Simulation summary

Formula  Case  Functional  Remark  Result
the gas-phase reaction MgF2 + NH3 → MgF(NH2) + HF  -  CCSD(T)//PBE0-D3(BJ)  not checked against measurements  298 K reaction enthalpy 113.2 kJ/mol
a-In–Ga–Zn–O with cation ratio In:Ga:Zn = 3:2:1  O atom (bonded to 2 In and 1 Zn; 3.80 Å from the defect) at an O vacancy holding two H (charge +2; as one H on metal and a hydroxyl; the missing O was bonded to 2 In and 1 Zn; nearest metals In at 1.9 Å, Zn at 2.3 Å, In at 2.6 Å, Ga at 2.9 Å and Ga at 3.3 Å)  r2SCAN meta-GGA  not checked against measurements; a learned potential made the glass; without the cell's charged background, about 0.2 eV higher per unit of positive charge; with the core hole its sign may differ  O 1s binding energy shift in the initial-state approximation, relative to the O mean in the pristine film 0.35 eV; ΔE$_B$(O 1s, initial state) with respect to the same site in the defect-free cell 0.18 eV
the (115)[1-10] symmetric tilt grain boundary in C11b MoSi2  -  PBEsol + Landauer transport  the same calculation in r2SCAN missed its lab check on pure metals' clean boundaries; sensitive to the cell, as the crystal has few channels  RA 8.61 fΩ m²; mean electron reflectance 57.0 %; ballistic Landauer conductance per unit area 0.06622 ×10¹⁵ S/m²
elemental silicon-I  interstitial silver atom (Ag$_{\mathrm{i}}$), defect charge of +1  r2SCAN meta-GGA  -  Ag–Si distance to the 4 nearest Si neighbors 2.49 Å; longitudinal force constant Φ$_L$(Ag–Si) for the 4 Si atoms nearest to Ag 4.6 eV/Å²; distance from Ag to each of its 5th through 10th closest Si neighbors 2.78 Å; radial spring constant between silver and the 5th to 10th closest silicon atoms 1.7 eV/Å²
Ru interstitial in a-Ti$_{47}$N$_{33}$O$_{20}$  relaxed from the largest voids, site-averaged  r2SCAN meta-GGA  not checked against measurements; a learned potential made the glass  solution energy with bulk ruthenium as the reference state 1.60 eV
the reaction O2* → 2 O* on Ru(0001) precovered with 5.9 C2H5 per nm²  1.02 nm² cell  RPBE//rev-vdW-DF2  no saddle was found on the path  proposed-path E$_{max}$ relative to infinitely separated product adsorbates 3.96 eV
O at a subsurface interstitial site of the Co/Si-terminated CoSi(100) surface  1.3 O atoms/nm², lowest-energy site within 2.15 Å below the surface  BEEF-vdW on rescaled rev-vdW-DF2 geometries  the same calculation in rev-vdW-DF2 missed its lab check on pure metals  energy relative to the O adatom 2.90 eV
wurtzite GaN alloyed with Li and Nb at 8.33% and 8.33% of the cation sites, respectively  fully relaxed, single Ga$_{40}$Li$_4$Nb$_4$N$_{48}$ SQS  HSE06 hybrid DFT  this method missed its lab check  calculated E$_{gap}$ (counting any defect levels) 1.93 eV
NH2NH adsorbed on Rh(111) precovered with 3.0 CH2CHCH2 per nm²  1.01 nm² cell  rev-vdW-DF2  -  net Bader charge of the adsorbate -0.20 e; ΔWF on adsorption -0.51 eV; highest harmonic wavenumber of the adsorbate 3346 1/cm
A-type lanthanum sesquioxide  rhodium-for-lanthanum substitution (Rh$_{\mathrm{La}}$)  G0W0 from r2SCAN + r2SCAN relaxation energies  less sure for a partly filled d or f shell; r2SCAN misplaces the host's 4f levels; the host's gap may be too narrow; not converged with the cell's size; not checked against measurements  trap level E$_t$ − E$_v$ (−/2−) 3.07 eV; trap level E$_t$ − E$_v$ (2−/4−) 4.41 eV
(101) face of alpha-cristobalite (SiO$_2$) bearing 4.9 silicon-bonded CH$_3$ groups per square nanometer  surface O atom (bonded to 2 Si; 2.4 Å below the surface's top heavy atom; one of 8 alike)  HSE06 ΔSCF on r2SCAN+rVV10 geometries  its lab check passed, but had no case like this  O 1s photoelectron peak position on a vacuum-referenced binding-energy scale calibrated with one experimental line 536.85 eV; O 1s core-level shift with respect to the substrate line 0.10 eV
alpha-tin(II) oxide  nitrogen-for-oxygen substitution (N$_{\mathrm{O}}$), charge -1, atom: O with 4 Sn at 2.17 to 2.28 Å and 1 N at 2.77 Å, 2.8 Å from the defect  PBEsol ΔSCF on r2SCAN geometries  such values missed their lab check  O 1s core-level binding energy shift from the defect-free crystal -0.29 eV
CO on the (0001) surface of cobalt  -  rev-vdW-DF2  this method missed its lab check  adsorption energy, with more negative values meaning stronger binding -1.79 eV; ΔE$_{form}$ with CH$_4$, H$_2$O and H$_2$ gases as the energy reference 0.96 eV
sphalerite-structure Al$_{0.67}$Sc$_{0.33}$N:Lu (4.17 at.% of cations)  fully relaxed, single Al$_{30}$Sc$_{16}$Lu$_2$N$_{48}$ SQS  GGA-PBEsol  not checked against measurements  a 4.562 Å
atomic Cl adsorbed on TiN(111), with a full layer of O in the places of the next N  θ = 1.08 nm⁻²  RPBE  an idealized termination; a bond of the surface opens  shortest Cl(adsorbate)-Ti(surface) bond length 2.22 Å
gas-phase reaction La(OiPr)3 → La(OH)(OiPr)2 + propene  -  transition-state theory on PBE0-D3(BJ)  not checked against measurements  log10(k∞/s⁻¹) at 200 °C -16.8; log10(k∞/s⁻¹) at 300 °C -11.5; log10(k∞/s⁻¹) at 400 °C -7.8